{"compound": "V6SiC3", "space_group": "P21/m", "system": "(10-2) surface", "method": "r²SCAN", "work function [eV]": 4.47}
{"compound": "rhombohedral Ca2Cu2Te3", "space_group": "R-3m, no. 166", "method": "HSE", "computed least direct gap [eV]": 2.30, "density [g/cm³]": 5.27}
{"compound": "tetragonal GaGePd4Sc2", "space_group": "P4/mmm, no. 123", "method": "r²SCAN", "formation energy [eV/atom]": -0.83}
{"compound": "tetragonal ordered PtHg0.5Cd0.5", "space_group": "P4/mmm, no. 123", "method": "r²SCAN", "net magnetic moment [μB/atom]": 0.00}